{"compound": "Ba₂Sc₂Au₂Te₅Se", "space_group": "Pm, no. 6", "method": "N12-SX", "calculated bandgap energy [eV]": 0.61}
{"compound": "RbK2Mn2F7", "space_group": "I4/mmm", "system": "Ga substituting for Mn, 1 in 4", "method": "r2SCAN+rVV10", "remark": "not the ground state; doubtful: the moment doesn't fit the electron count, so bands are partly filled on this k-mesh", "total spin moment m_s of the cell [Bohr magnetons]": 15.88, "largest on-site spin moment [Bohr magnetons]": 4.403}
{"compound": "(110)-oriented MoAs₂ surface", "space_group": "Cmc2₁, no. 36", "system": "film 9.3 angstroms in thickness", "method": "r²SCAN", "⟨d_NN⟩ [Å]": 2.480, "extent of the slab's atomic coordinates along the surface normal [Å]": 8.985, "min. internuclear distance [Å]": 2.430}
{"compound": "GeP", "system": "O_P in a sheet, substitution level 1/18", "method": "r²SCAN", "ΔE_sub [eV]": -0.89}
{"compound": "IrCu₂", "space_group": "P3̄m1, no. 164", "method": "PET-OMat-S (machine-learned potential)", "lowest optical-branch frequency at the BZ center (negative for an imaginary mode) [1/cm]": 85.25}
{"compound": "Ni2C", "space_group": "I4/mcm", "method": "PBEsol+DMFT", "max. long-lived d moment (PM state) [Bohr magnetons]": 0.030, "max. d-shell μ_inst [Bohr magnetons]": 1.054, "m*/m_band": 1.277}
{"compound": "LaSe₂", "space_group": "P2₁/c, no. 14", "method": "MS1", "remark": "doubtful: it includes the strain energy of another functional's geometry", "ΔH_f [eV/atom]": -1.86}
{"compound": "(001)-oriented HfNi₄P₂ surface", "space_group": "P4₂/mnm, no. 136", "system": "film 7.1 angstroms in thickness", "method": "HSE", "remark": "doubtful: it includes the strain energy of another functional's geometry", "surface energy [J m⁻²]": 2.07}
{"compound": "cubic Laves phase TmIr₂", "system": "Zr_Tm, substitution level 1/8", "method": "MACE-MPA-0 (machine-learned potential)", "ΔE_sub [eV]": 0.48}
{"compound": "(001)-oriented LiBiF₄ surface", "space_group": "I4₁/a, no. 88", "system": "film 11.2 angstroms in thickness", "method": "r2SCAN+D3(BJ)-ATM", "electron affinity χ [eV]": 3.06}
{"compound": "Au₂Cu₂Sn", "space_group": "P4/mbm, no. 127", "system": "Pb_Sn, substitution level 1/6", "method": "r²SCAN", "DOS within ~0.4 eV of E_F [states/eV per atom]": 0.256}
{"compound": "InCoTiS3", "space_group": "P21/m", "system": "neutral In-on-Co antisite, 36-atom cell", "method": "r²SCAN", "remark": "doubtful: the average over energy may be far from the value at the Fermi level itself, and can even change the other way", "DOS within ~0.4 eV of E_F [states/eV per atom]": 0.195, "spin polarization near E_F [%]": -42.60}
{"compound": "Hf₆RhSn₂", "space_group": "P6̄2m, no. 189", "system": "neutral Sn_Hf (13-fold site), 27-atom cell, chemical potentials of the pure elements", "method": "GGA-PBEsol", "defect formation energy [eV]": 1.02}
{"compound": "Pb2Si3Ge5", "space_group": "Imm2", "method": "DFT-LDA", "DOS within ~0.4 eV of E_F [states/eV per atom]": 0.128}
{"compound": "TiMo₂S₃Se₃", "space_group": "Cm, no. 8", "system": "2D sheet, N = 2 layers", "method": "HSE06+D3", "cleavage energy E_cl [J m⁻²]": 0.36}
{"compound": "CoCuSn2", "space_group": "P-3m1", "system": "(10-10) surface, 10.3 Å film", "method": "GGA-PBEsol", "surface energy [J m⁻²]": 1.25}